compound & space group & case & functional & remark & result \\
\hline
monoclinic hafnium(IV) oxide & - & Ca_Hf-N_O complex, charge 0, spin 1/2, on the O site with 3 Hf at a mean 2.08 Å, about C1 symmetry, nucleus: Ca with 6 O at 2.18 to 2.38 Å and 1 N at 2.43 Å, part of the defect, 2.43 Å from the atom with the most spin & PBEsol on HSE06 geometries & - & quadrupole coupling eQVzz/h of ⁴³Ca -3.67 MHz; net spin on the atom (in its Voronoi cell) 0.031 electrons \\
metal-ferroelectric-metal stack of (111)-oriented Pca2_1 Hf₀.₅Zr₀.₅O₂ and Pt(111) electrodes at zero bias & - & 6 cation planes thick, ordered alloy, fcc Pt strained to fit the film, abrupt single-domain model, polarization counted from cubic fluorite, with Si in place of all the outermost cations at its top interface, polarized toward the top interface & PBEsol on r²SCAN+rVV10 geometries & the same calculation in HSE06 missed its lab check; an electrode reconstructed; rough, as the potential in the film isn't linear & electron barrier (interface that the polarization points away from) 1.94 eV; electron barrier (interface that the polarization points toward) 1.54 eV; hole barrier (interface that the polarization points away from) 2.02 eV; hole barrier (interface that the polarization points toward) 2.42 eV \\
reaction Ni(CH2CHCH2)(Cp)* → Ni(cyclo[CCHCHCHCH])(CH2CHCH2)* + H* on Ni-terminated δ-Ni2Si(100) (axes b < a < c) precovered with 2.9 N(CH3)2 per nm² & - & cell cross-section 1.05 nm^2 & harmonic transition-state theory on optB88-vdW//rev-vdW-DF2 & the same calculation in rev-vdW-DF2 missed its lab check on clean surfaces' barriers; the layer rearranges into a higher form than its reference, and a lower one may exist; may be too fast, as any rise to the separated fragments isn't counted & log10 of the reaction probability per collision from the gas (300 °C, if the layer doesn't block it) -1.6 \\
a-In-Ga-O (cation ratio In:Ga = 1:2) & - & Ga atom (bonded to 4 O; 3.67 Å from the defect) at an O vacancy holding one H (charge -1; as H on metal; the missing O was bonded to 3 Ga; nearest metals Ga at 2.0 Å, Ga at 2.0 Å, Ga at 2.6 Å, In at 3.2 Å and Ga at 3.3 Å) & HSE06 on r²SCAN geometries & such values missed their lab check; a learned potential made the glass; metals trap two of the electrons, and in HSE06 such forms are almost never as stable as charge +1 & quadrupole coupling C_Q of ⁷¹Ga -19.2 MHz \\
bare Si0.5Ge0.5(100), with buckled dimers (p(2×2)) & - & In atom (in CH3In; bonded to C, and to Si and Ge of the surface) of reacted InMe3 (split into CH3In (on Ge and Si), CH3 (on Ge) and CH3 (on Si)), coverage 0.82 per nm² & r²SCAN on r²SCAN+rVV10 geometries & one random arrangement of the alloy; other products may be lower & Bader charge of In (ground state) 0.71 e; Bader charge of In (with the core hole, counting its charge) 0.78 e; adsorbate's gain of Bader electrons with the core hole (which overstates the charge transfer) 0.74 \\
amorphous Ga₂O₃ & - & O atom (bonded to 4 Ga; to 3 Ga without the defect; 3.26 Å from the defect) at interstitial H (charge -1; as a hydroxyl; nearest metals Ga at 2.5 Å, Ga at 2.5 Å, Ga at 2.8 Å, Ga at 2.9 Å and Ga at 3.1 Å) & HSE06 on r²SCAN geometries & such values missed their lab check; a learned potential made the glass; metals trap two of the electrons & quadrupole coupling C_Q of ¹⁷O 4.08 MHz \\
a Ga dangling bond (backed by three N) with added H near the interface of Si3N4 on GaN(1-100) & - & 0.6 Å into the GaN from interface 1 & r2SCAN meta-GGA & one site in one model; a lower structure may be missing; not checked against measurements & passivation reaction energy (negative if exothermic) exchanging atoms with H2 molecules (Fermi level at mid-gap of GaN) 0.56 eV \\
bare GaN(10-10) surface & - & N atom (in C6H16NSi; bonded to 2 C and Si, and to Ga of the surface) of reacted SiH3(NiPr2) (split into C6H16NSi (on Ga and N) and H (on Ga)), surface concentration Γ = 1.01 nm⁻² & PBEsol ΔSCF on r²SCAN+rVV10 geometries & not checked against measurements; other products may be lower & core-level N 1s binding-energy shift (relative to N bonded to 2 C and Si in gaseous SiH3(NiPr2)) 0.72 eV \\
TiN(111) with a complete NH monolayer at the would-be N positions & - & surface N atom (bonded to 3 Ti, and to Ti of the adsorbate; 0.1 Å above the adsorbate-free surface's top heavy atom) beside the adsorbed product of the step N-TiCl3* + H → N-TiCl2* + HCl (earlier: TiCl4 binds at N-H and loses Cl as HCl), surface concentration Γ = 1.08 nm⁻² & PBEsol ΔSCF on r²SCAN+rVV10 geometries & its lab check passed, but had no case like this; an idealized termination; the product may have lower forms & core-level N 1s binding energy (from the Fermi level, calibrated to one measured line) 396.57 eV; core-level N 1s binding-energy shift (relative to the substrate's own line) -0.86 eV \\
interstitial O in amorphous Ga-Zn oxide (Ga:Zn = 1:5) & - & at a site where it rests at charge 0 as a peroxide ion, with O bonded to Zn at 2.02 Å, Zn at 2.03 Å, Zn at 2.10 Å, and O bonded to Zn at 1.96 Å, Zn at 2.16 Å & HSE06 hybrid DFT & a learned potential made the glass; not checked against measurements, and a related check on crystals missed; a single hole may be bound too weakly; one site in one model; includes a lasting rearrangement of the glass & transition level below conduction band (0/-1) 0.66 eV; transition level above valence band (0/-1) 1.81 eV \\
Si(111)-2×2 with adatoms plus rest atoms, clean & - & surface Si atom (bonded to 3 Si, and to Hf of the adsorbate; 1.0 Å below the adsorbate-free surface's top heavy atom) beside intact adsorbed HfCl4, surface concentration Γ = 0.65 nm⁻² & PBEsol ΔSCF on r²SCAN+rVV10 geometries & its lab check passed, but had no case like this; the real surface's full reconstruction is left out; partly dissociated, with a bond stretched by over 18%; at best metastable, as a reacted form is lower & core-level Si 2p3/2 binding energy (from the vacuum level of the adsorbate-free surface, calibrated to one measured line) 103.96 eV; core-level Si 2p3/2 binding-energy shift (relative to the substrate's own line) -0.27 eV \\
hafnium zirconate & Pc & N_O-Si_Hf complex, polar orthorhombic phase, Hf and Zr in alternate (001) planes, charge +2, at a 4-fold site of O, C1 symmetry, local vibrational mode: the 3rd highest of 4, mainly a stretch of O-Si & PBEsol at r²SCAN's lattice & its lab check passed, but had no case like this & harmonic wavenumber 819 cm-1 \\
B₂H₆ adsorption on fluorinated bixbyite In₂O₃(111), bridging F coverage 3.4 nm⁻² & - & coverage 0.56 per nm², reacted: split into B2H5 (on O) and H (on O), 1 B-H bond opened & r²SCAN+rVV10 & not checked against measurements; electrons probably enter the slab's conduction band, so it's sensitive to the cell and method; other products may be lower & reactive adsorption energy from the gas (negative if exothermic) -1.17 eV \\
M-phase (P21/c) Hf₀.₅Zr₀.₅O₂ (-111) film with 6 layers of metal ions and vacuum on both sides & - & Hf and Zr in alternate planes, bare, 1 Ca on Hf sites and 1 O vacancy per 44 Å² cell, dopants in the outermost cation layer & r²SCAN on r²SCAN+rVV10 geometries & the same calculation in r2SCAN+rVV10 missed its lab check & segregation energy from the film's middle (negative if favorable) -2.089 eV per Ca \\
monoclinic zirconium(IV) oxide & - & Ge_Zr-Nb_Zr complex, -2 charge state, S = 1/2, symmetry close to C1 & PBEsol on HSE06 geometries & - & net spin on all the Ge atoms 0.00 electrons; net spin on all the Nb atoms 0.64 electrons; net spin on all the O atoms 0.23 electrons; net spin on all the Zr atoms 0.13 electrons \\
aluminium nitride & - & Fe_Al, total magnetic moment 4 μB for q = +1 and 5 μB for q = 0 & HISS & such values missed their lab check & vertical emission energy if radiative (electron capture at charge +1) 5.40 eV; vertical photoionization energy (hole release from charge +1) 1.22 eV \\